Computed values

We ran r2SCAN+rVV10 on polar orthorhombic (Pca21) ZrO2 with Sc on 6.25% of the cation sites and H on 3.12% of the anion sites (fully relaxed, single Zr30Sc2O62H2 SQS) and found that its mean Born effective charge of Sc is 3.93 e, its mean Born effective charge of Zr is 5.35 e, its mean Born effective charge of O is -2.68 e and its mean Born effective charge of H is -0.99 e.